DFT results

Compound  System  Method  Remark  Result
the gas-phase reaction AlCl2(Me-amd) → AlCl2 + Me-amd  Me-amd: N,N'-dimethylacetamidinato  ωB97M(2)//PBE0-D3(BJ)  not checked against measurements  enthalpy of bond dissociation at 298 K 520.6 kJ/mol
Pd + Lu system (two neutral atoms in free space)  lowest potential curve found, separated-atom asymptote set to zero  scalar-relativistic Hartree-Fock  not checked against measurements  interatomic potential at 0.35 Å 10827.7 eV; interatomic potential at 0.4 Å 7390.3 eV; interatomic potential at 0.45 Å 5134.7 eV; interatomic potential at 0.5 Å 3595.2 eV; interatomic potential at 0.6 Å 1902.1 eV; interatomic potential at 0.7 Å 1077.8 eV
+2 charge state of the peroxide created when holes self-trap in an amorphous InGaZnO₄ model cooled at 3 K/ps  on atoms within a few Å of an O site at the VBM, initially bonded to Ga (1.82 Å), Zn (1.89 Å) and Zn (1.90 Å)  r²SCAN  a learned potential made the glass; not checked against measurements, and a related check on crystals missed; a single hole may be bound too weakly; one site in one model; includes a lasting rearrangement of the glass; the holes would rather be in the valence band  effective correlation energy U_eff -0.23 eV
polar orthorhombic (Pca21) Hf0.25Zr0.75O2 with uncompensated vacancies on 3.12% of the O sites  stress-free, one quasi-random Zr24Hf8O62 cell, single domain, axis 1 the long one and 3 along the polarization as counted from fluorite  HSE06  not checked against measurements  elastic stiffness C11 358 GPa; elastic stiffness C22 392 GPa; elastic stiffness C33 369 GPa; elastic stiffness C23 124 GPa; elastic stiffness C13 102 GPa; elastic stiffness C12 139 GPa
reaction Co(Cp)* → Co(cyclo[CCHCHCHCH])* + H* on Co(0001)  -  r2SCAN+rVV10//rev-vdW-DF2  this method puts whole depositions too far uphill  reaction energy at infinite separation of the adsorbed species 0.15 eV
product complex of the gas-phase ligand exchange TiCpCl3 + Al(CH3)3 → Ti(CH3)CpCl2 + Al(CH3)2Cl  S = 0  ωB97X-D3(BJ)  -  r(Ti–Cl) of the scissile bond 2.56 Å; Mayer bond order of the reaction's scissile Ti–Cl bond 0.56; r(Al–C) of the scissile bond 4.34 Å; Mayer bond order of the reaction's scissile Al–C bond 0.00; Ti-C bond distance (bond that forms during the reaction) 2.09 Å; bond order (Mayer) of the Ti–C bond formed on going from reactants to products 1.18
amorphous In-Ga oxide (In:Ga = 1:1)  Ga atom (bonded to 4 O at 1.82 to 1.89 Å) (the lower in coupling of 2 such), defect-free, quenched sample 1  HSE06 on r2SCAN geometries  such values missed their lab check; a learned potential made the glass  ⁷¹Ga quadrupole coupling constant (C_Q) -14.2 MHz
gaseous Ga(tBu)3  name: tris(tert-butyl)gallium  B2GP-PLYP-D3(BJ)//ωB97X-D3(BJ)  -  vertical IP 7.95 eV
amorphous In-Zn oxide (In:Zn = 1:1)  O atom (bonded to 3 In at 2.08 to 2.12 Å), defect-free, quenched sample 1  HSE06 on r2SCAN geometries  such values missed their lab check; a learned potential made the glass  ¹⁷O quadrupole coupling constant (C_Q) 4.58 MHz
bare Ru(0001)  C atom (in C4H4S; bonded to H, C and S, and to Ru of the surface) of reacted thiophene (rearranged), coverage 0.99 per nm²  r2SCAN ΔSCF on r2SCAN+rVV10 geometries  its lab check passed, but had no case like this; other products may be lower  C 1s binding energy (referenced to the Fermi level, calibrated to one measured line) 284.19 eV
Cu + Rh system (two neutral atoms in free space)  lowest state found, a positive value means Rh is the positive end of the dipole  scalar-relativistic r2SCAN  -  permanent dipole moment (PDM) at R = 1.3 Å 2.31 D; permanent dipole moment (PDM) at R = 1.4 Å 1.96 D; permanent dipole moment (PDM) at R = 1.5 Å 1.64 D; permanent dipole moment (PDM) at R = 1.6 Å 1.35 D; permanent dipole moment (PDM) at R = 1.8 Å 0.83 D; permanent dipole moment (PDM) at R = 2 Å 0.69 D
gaseous ZnF(OH)⁺  doublet, cation of: fluoro(hydroxo)zinc  ωB97X-D3(BJ)  -  net atomic charge of zinc in the Hirshfeld scheme 0.93 e; net atomic charge of fluorine in the Hirshfeld scheme -0.28 e; Hirshfeld charge of the hydroxo ligand 0.35 e; Hirshfeld spin on Zn 0.03; Hirshfeld spin on F 0.01; unpaired spin population on the hydroxyl ligand from Hirshfeld analysis 0.97
cubic zinc-blende Al₀.₆₇Sc₀.₃₃N with 8.33% of the cations substituted by Lu  σ = 0, single SQS configuration, Al₂₈Sc₁₆Lu₄N₄₈  r2SCAN+rVV10  -  effective coordination number of aluminum 4.0; mean bond length of aluminum atoms 1.919 Å; effective coordination number of scandium 4.0; mean bond length of scandium atoms 2.079 Å; effective coordination number of lutetium 4.0; mean bond length of lutetium atoms 2.150 Å
gaseous Si(SiH3)⁺  singlet, cation of: (silyl)silicon  ωB97X-D3(BJ)  -  central Si partial charge (Hirshfeld) 0.75 e; total charge of the silyl moiety in the Hirshfeld scheme 0.25 e
formation of SiH₃* and HBr* from SiH₄* and Br* on the silicon-terminated TiSi(210) surface (indexed with b < c < a)  -  harmonic transition-state theory on RPBE//rev-vdW-DF2  only an estimate, as no saddle converged  log10 of the forward rate coefficient in s⁻¹ per surface site at 200 °C, for unit coverages of the reactants -0.7; log10 of the forward rate coefficient in s⁻¹ per surface site at 300 °C, for unit coverages of the reactants 1.9; log10 of the forward rate coefficient in s⁻¹ per surface site at 400 °C, for unit coverages of the reactants 3.8; log10 of the backward rate constant in site⁻¹ s⁻¹ at 300 °C and unit coverages 11.4
In-Ga-Zn oxide (amorphous, 5:1:6 metal atomic ratio)  O atom (bonded to 1 In, 1 Ga and 1 Zn at 1.84 to 2.14 Å), melt-quench model no. 4, without defects  LAK on r2SCAN geometries  such values missed their lab check; a learned potential made the glass  ¹⁷O quadrupole coupling constant (C_Q) -4.65 MHz
perovskite modification of LaLuO₃  (001)-oriented film under -3% biaxial strain, space group P21/m  LDA  not checked against measurements  elastic strain energy relative to the stress-free state 116.2 meV per formula unit; ½(σ11 + σ22) in the film plane (positive when tensile) -9.2 GPa
clean (111) facet of Cu  reaction Hf(NMe2)4 → C8H23HfN4* + H* (by C-H scission; Hf(NMe2)4 = tetrakis(dimethylamido)hafnium) at a full inhibitor layer of methanethiol (bound by MeSH → CH3S* + ½ H2; 6.1 per nm²), slab cell with a surface area of 1.48 nm²  r2SCAN+rVV10  not checked against measurements; other bonds change too; the inhibitors move aside, over an unknown barrier  ΔE, separated reactants → adsorbed products 0.27 eV
Si-for-Sn substitution in a freestanding 1T-phase SnSe₂ monolayer  -  rev-vdW-DF2  not checked against measurements  formation energy when neutral (from diamond-structure Si and α-Sn) 0.32 eV
amorphous In-Ga-Zn oxide (In:Ga:Zn = 3:1:2)  O atom (bonded to 3 In; 3.51 Å from the defect) at interstitial H (charge -1; as a hydroxyl; nearest metals In at 2.7 Å, In at 2.8 Å, In at 2.8 Å, Ga at 2.9 Å and Zn at 3.3 Å)  LAK on r2SCAN geometries  such values missed their lab check; a learned potential made the glass; it may ionize in a larger cell; metals trap two of the electrons, and in HSE06 such forms are almost never as stable as charge +1  ¹⁷O quadrupole coupling constant (C_Q) 5.77 MHz
nonpolar layered hexagonal Al₀.₆₇Sc₀.₃₃N with its layers held flat and magnesium substituting for 2.08% of the cations and oxygen for 2.08% of the anions  σ = 0, single SQS configuration, Al₃₁Sc₁₆MgN₄₇O  HSE06 on r2SCAN+rVV10 geometries  not checked against measurements  ΔE vs. wurtzite (B4) 70.0 meV per formula unit
wurtzite GaN alloyed with Y at 16.7% of the cation sites  (0001) film, +3% epitaxial strain, one Ga₄₀Y₈N₄₈ SQS supercell  HSE06 on r2SCAN+rVV10 geometries  this method missed its lab check  theoretical band gap (counting any defect levels) 2.70 eV
wurtzite AlN co-doped with Ca (8.33% of cation sites) and Hf (8.33% of cation sites)  (0001) film, -3% epitaxial strain, one Al₄₀Ca₄Hf₄N₄₈ SQS supercell  PBEsol  not checked against measurements  √(C33^D/ρ) 9.16 km s⁻¹
polar orthorhombic (Pca21) ZrO2 with Ge on 6.25% of the cation sites  (001) film at +2% biaxial strain, one quasi-random Zr30Ge2O64 cell, single domain, axis 1 the long one and 3 along the polarization as counted from fluorite  LDA  not checked against measurements  elastic stiffness C11 262 GPa; elastic stiffness C22 355 GPa; elastic stiffness C33 346 GPa; elastic stiffness C23 126 GPa; elastic stiffness C13 93 GPa; elastic stiffness C12 89 GPa
corundum (Al₂O₃)  N dopant on an O site, charge state +2, total spin 1/2, approximate point group C1  r2SCAN on HSE06 geometries  -  total aluminum spin population 0.02 electrons; total nitrogen spin population 0.70 electrons; total oxygen spin population 0.28 electrons
AlCpCl2 adsorbed on Al-terminated Al3Ta(110)  -  optB88-vdW//rev-vdW-DF2  the same calculation in rev-vdW-DF2 missed its lab check  adsorbate binding energy (negative = attractive) -2.45 eV; formation energy referenced to solid Al and gas-phase CH₄, HCl and H₂ 0.97 eV
In-Ga-Zn oxide (amorphous, 2:1:1 metal atomic ratio)  O atom (bonded to 1 In, 1 Ga and 2 Zn at 1.92 to 2.26 Å), melt-quench model no. 3, without defects  HSE06 on r2SCAN geometries  such values missed their lab check; a learned potential made the glass  ¹⁷O quadrupole coupling constant (C_Q) 3.19 MHz
amorphous In-Ga-Zn oxide (In:Ga:Zn = 1:3:2)  O atom (bonded to 2 Ga and 2 Zn; 3.20 Å from the defect) at an O vacancy (charge +2; the missing O was bonded to 1 In, 1 Ga and 1 Zn; nearest metals Zn at 2.4 Å, In at 2.5 Å, Ga at 2.8 Å, Zn at 3.1 Å and Zn at 3.3 Å)  LAK on r2SCAN geometries  such values missed their lab check; a learned potential made the glass  ¹⁷O quadrupole coupling constant (C_Q) 1.98 MHz
Si vacancy close to the Si(001)/SiO₂ interface in model no. 3  8.8 Å inside the Si as measured from interface 2, site with 4 bonds to Si, EF = 0 (VBM of Si), relative to elemental Si  HSE06  one site in one model; the defect moves or rebonds away from this site; not checked against measurements  formation energy, charge state -1 4.65 eV
zinc blende Zn₀.₆₇Mg₀.₃₃O doped with Ti on 2.08% of cation sites, charge-compensated by cation vacancies on 2.08% of cation sites  σ = 0, single SQS configuration, Zn₃₀Mg₁₆TiO₄₈  PBEsol  not checked against measurements  a lattice parameter 4.559 Å
4H-SiC  C self-interstitial next to an As dopant on a Si site, 4H polytype, charge 0, spin 1/2, on the hexagonal site of Si, about Cs symmetry, nucleus: As with 4 C at 1.77 to 1.93 Å, part of the defect, 1.77 Å from the atom with the most spin  PBEsol on HSE06 geometries  -  quadrupole coupling constant e²qQ/h of ⁷⁵As -101 MHz; atomic spin population (Voronoi partitioning) 0.021 electrons
In-Ga-Zn oxide (amorphous, 4:2:3 metal atomic ratio)  O atom (neighbours Ga at 1.94 Å (which has 5 O), Ga at 2.00 Å (5 O), In at 2.18 Å (5 O), In at 2.22 Å (6 O)), melt-quench model no. 1, without defects  HSE06 ΔSCF on r2SCAN geometries  not checked against measurements; a learned potential made the glass  O 1s binding energy relative to the average for oxygen in the defect-free film 0.05 eV